We ran r2SCAN+rVV10 on KScI₄ in C2/c and found that its mean atoms-in-molecules (AIM) charge on K is 0.85 e, its mean atoms-in-molecules (AIM) charge on Sc is 1.81 e and its mean atoms-in-molecules (AIM) charge on I is -0.67 e.
We ran r²SCAN on SrCa₂Zn₂Ga₂ in R3̄m and found that its electric field gradient V_zz at Ga is 3.83 ×10²¹ V/m², its EFG asymmetry (Ga) is 0.00, its absolute value of the nuclear quadrupole coupling constant of gallium is 15.9 MHz and its highest nuclear quadrupole resonance frequency of gallium is 7.93 MHz.
When Ca₂AuZn₂As₃ in P6₃/mmc is calculated with r²SCAN, the V/N is 21.7 Å³ per atom.
We ran r²SCAN on Sn₂ClF₃ in P2₁3 and found that its mean Bader basin volume V_Bader of Sn is 24.3 Å3, its mean Bader basin volume V_Bader of Cl is 28.9 Å3 and its mean Bader basin volume V_Bader of F is 14.2 Å3.
We ran r²SCAN on Y₂PtGeSi in C2/m and found that its Curie temperature is 114 K, its mean-field estimate of the ordering temperature is 173 K, its Curie–Weiss temperature is 173 K and its spin-wave bandwidth is 275 meV.
When Zr₂CSe in R3̄m is calculated with r²SCAN, the formation energy from the elements is -1.32 eV/atom.
When K₂CoCl₂F₂ in C2/m is calculated with r2SCAN+U, the closest Co–F contact distance is 1.92 angstrom, the closest K–F contact distance is 2.54 angstrom and the closest Co–Cl contact distance is 2.58 angstrom.
When Nb₂Ga₃ in P4/m is calculated with r²SCAN, the optical reflectivity R at 450 nm is 46 %, the optical reflectivity R at 550 nm is 50 %, the optical reflectivity R at 633 nm is 53 % and the optical reflectivity R at 650 nm is 53 %.
When La3ZnSn3 in C2/m is calculated with r²SCAN, the saturation magnetisation μ_0M_s is 0.029 T and the spin polarization at E_F is -5 %.
When Mn₂CoAl in P4mm is calculated with r²SCAN, the formation energy from the elements is -0.28 eV/atom.
When La5O4(SeO3)2Br3 in C2/m is calculated with r2SCAN shifted to the HSE06 gap, the refractive index n for 589 nm light polarised at 33° to the c axis is 1.94, the n (E ∥ b, λ = 589 nm) is 2.00 and the refractive index n at 29° from [100] (λ = 589 nm) is 2.03.
When AcCuZnP2 in P3m1 is calculated with r²SCAN, the electric field gradient V_zz at Zn is -1.37 ×10²¹ V/m², the EFG asymmetry (Zn) is 0.00, the absolute value of the nuclear quadrupole coupling constant of zinc is 4.05 MHz and the highest nuclear quadrupole resonance frequency of zinc is 1.21 MHz.
We ran r2SCAN+rVV10 shifted to the HSE06 gap on C₁₄H₂₄Ag₂F₄O₄S₄ in P1̄ and found that its direct absorption edge (α = 1 μm⁻¹) is 4.94 eV, its calculated absorption onset relative to the band gap is 0.10 eV, its direct absorption edge (α = 10 μm⁻¹) is 6.02 eV, its direct-transition absorption coefficient α(589 nm) is 0.00 per μm and its maximum theoretical PV efficiency for a 0.5-micrometer-thick absorber (direct absorption only) is 0.0 %.
We ran r²SCAN on LaHfPt in P4/nmm and found that its mean imaginary dielectric constant ε₂ due to interband transitions at wavelengths of 800 to 2500 nm is 17.
We ran HSE06 on Tl3Mg2Br7 in Cmmm and found that its calculated VBM–CBM gap is 3.91 eV.
We ran r2SCAN+rVV10 on CH₅ClNO₃PZn in P2₁/c and found that its elastic stiffness C44 is 11.1 GPa, its elastic stiffness C55 is 27.5 GPa, its elastic stiffness C66 is 10.7 GPa, its elastic stiffness C15 is 2.3 GPa, its elastic stiffness C25 is 0.5 GPa and its elastic stiffness C35 is 1.8 GPa.
We ran r²SCAN on Sc₂RuInC in P4/mmm and found that its electric field gradient V_zz at Sc is -7.19 ×10²¹ V/m², its EFG asymmetry (Sc) is 0.58, its absolute value of the nuclear quadrupole coupling constant of scandium is 38.3 MHz, its highest nuclear quadrupole resonance frequency of scandium is 7.91 MHz, its electric field gradient V_zz at Ru is -18.3 ×10²¹ V/m² and its EFG asymmetry (Ru) is 0.00.
We ran r²SCAN on K₂H₂Se in C2/c and found that its absolute value of the nuclear quadrupole coupling constant of hydrogen is 0.211 MHz, its highest nuclear quadrupole resonance frequency of hydrogen is 0.158 MHz, its electric field gradient V_zz at Se is -0.80 ×10²¹ V/m² and its EFG asymmetry (Se) is 0.14.
When C₂₂H₂₄N₂O₁₈ in P1̄ is calculated with r2SCAN+rVV10 shifted to the HSE06 gap, the long-wavelength refractive index is 1.73, the ε_inf is 3.00, the index of refraction at 589 nm is 1.78, the birefringence in the long-wavelength limit is 0.294, the birefringence Δn at 589 nm is 0.338 and the Abbe no. is 21.
When Pt₄Cu₃Al in I4/mmm is calculated with r²SCAN, the resistivity–mean free path product along the worst axis is 12.1 ×10⁻¹⁶ Ω m².
When C₁₄H₈AsF₈N₃S in C2/c is calculated with r2SCAN+rVV10, the closest C–H contact distance is 1.08 angstrom, the closest C–N contact distance is 1.33 angstrom, the closest C–F contact distance is 1.34 angstrom, the smallest carbon–carbon separation d_min is 1.38 angstrom, the closest N–S contact distance is 1.55 angstrom and the closest As–F contact distance is 1.73 angstrom.
When Zr₄CuZn in P4/mcc is calculated with r²SCAN, the mean Bader basin volume V_Bader of Zr is 19.5 Å3, the mean Bader basin volume V_Bader of Cu is 18.8 Å3 and the mean Bader basin volume V_Bader of Zn is 19.6 Å3.
We ran r²SCAN on La₂RhPtZn₄ in Amm2 and found that its ε_2 at 3 eV excluding the intraband (Drude) term is 14 and its ε_2 at 5 eV excluding the intraband (Drude) term is 6.7.
We ran r²SCAN on TiPt₂Cu₂ in C2/m and found that its intraband plasma frequency is 4.61 eV, its RMS Fermi velocity is 5.06 ×10⁵ m/s, its ρ·λ is 12.3 ×10⁻¹⁶ Ω m², its minimum unscreened plasma frequency is 3.88 eV, its Drude plasma energy (maximum over directions) is 5.04 eV and its ρ × λ (best axis) is 10.6 ×10⁻¹⁶ Ω m².
We ran r²SCAN on NiPdCuSn in I-4m2 and found that its ε_2 at 3 eV excluding the intraband (Drude) term is 10 and its ε_2 at 5 eV excluding the intraband (Drude) term is 7.5.
When Sc₄Ir₃Ga in P4/mmm is calculated with r²SCAN, the ε_2 at 0.5 eV excluding the intraband (Drude) term is 48, the ε_2 at 0.75 eV excluding the intraband (Drude) term is 65, the ε_2 at 1 eV excluding the intraband (Drude) term is 50, the ε_2 at 1.25 eV excluding the intraband (Drude) term is 37, the ε_2 at 1.5 eV excluding the intraband (Drude) term is 21 and the ε_2 at 2 eV excluding the intraband (Drude) term is 10.
When Ti₄MoIn₃ in P4/mmm is calculated with r²SCAN, the 3d-projected electron count per Ti site in the occupied bands is 2.9, the centroid of the occupied Ti 3d PDOS (E_F = 0) is -1.50 eV, the 4d-projected electron count per Mo site in the occupied bands is 5.5, the centroid of the occupied Mo 4d PDOS (E_F = 0) is -2.01 eV, the 5s-projected electron count per In site in the occupied bands is 1.1 and the centroid of the occupied In 5s PDOS (E_F = 0) is -6.31 eV.
When MgNiBr₄ in R3̄m is calculated with HSE06, the size of the largest magnetic moment inside any nickel atomic sphere is 1.65 μ_B and the size of the largest magnetic moment inside any bromine atomic sphere is 0.14 μ_B.
When Ag₂AlS₃ in Imm2 is calculated with r²SCAN, the mean atoms-in-molecules (AIM) charge on Ag is 0.49 e, the mean atoms-in-molecules (AIM) charge on Al is 2.34 e and the mean atoms-in-molecules (AIM) charge on S is -1.11 e.
We ran r²SCAN on AgHfVO₅ in C2/c and found that its energy above hull (E_hull) is 33 meV/atom, its cohesive energy (E_coh) is 6.07 eV/atom, its mass density is 6.08 g/cm3 and its ΔH_f (incl. SOC) is -2.551 eV/atom.
We ran r2SCAN+rVV10 on Sr₇Bi₃N₂ in Cmmm and found that its V/N is 29.5 Å³ per atom.
We ran r2SCAN+rVV10 shifted to the HSE06 gap on C₃₂H₂₄Br₄N₈O₁₀Zn in P1̄ and found that its refractive index n for 589 nm light polarised at 52° to the c axis is 1.61, its n (λ = 589 nm, E at 29° to b) is 1.97 and its refractive index n at 26° from [100] (λ = 589 nm) is 2.16.